DFT results

Task: estimate the GGA-PBEsol result for the band of the O-H stretch of OH bonded to Zr (the highest in wavenumber of 3 such; one mode per cell) at the reacting site before the step Zr-O-H* + HfCl4 → Zr-O-HfCl3* + HCl (earlier: ZrCl4 binds at O-H and loses Cl as HCl, then H2O replaces the grafted group's Cl with OH, releasing HCl (three times)) on hydroxylated (101) face of α-cristobalite SiO2 with 4.9 OH nm⁻² present as single silanols (1.6 nm² per periodic cell) (remark: not checked against measurements; rough, from few k-points).
Answer: absolute IR intensity A per cell (E ∥ surface, both directions summed) 77 km/mol

Q: What does r2SCAN+rVV10 give for the band of the Mo-Cl stretch of Cl bonded to Mo (mixed with the skeletal bend at Mo bonded to Cl and three O; one mode per cell) at the reacting site before the step O-H* + O-MoO2Cl* → (O)2MoO2* + HCl (earlier: MoO2Cl2 binds at O-H and loses Cl as HCl) on (OH + H)/Si(100)-(2×1) with one pair on every dimer and all pairs oriented alike along the row (1.2 nm² per periodic cell) (remark: not checked against measurements)?
A: The surface-normal component of the infrared intensity per cell is 24 km/mol.

Task: estimate the GGA-PBEsol result for the band of the N-H stretch of weakly hydrogen-bonded NH bonded to Hf and Si (one mode per cell) at the reacting site before the step N-Hf(NH2)(NMe2)2* + NH3 → N-Hf(NH2)2(NMe2)* + HNMe2 (earlier: Hf(NMe2)4 binds at N-H and loses NMe2 as HNMe2, then NH3 replaces the grafted group's NMe2 with NH2, releasing HNMe2) on β-Si3N4(0001) surface terminated with 6.0 NH2 and 6.0 NH per nm² (1.5 nm² per periodic cell) (remark: not checked against measurements).
Answer: surface-normal component of the infrared intensity per cell 13 km/mol